DFT results

CeNiZn [#189]
functional: DFT-r2SCAN
net magnetic moment μ: 0.1 μB/atom

LaCu3Ti4O12 [#204]
functional: r2SCAN+U
atomic volume: 10 Å^3/atom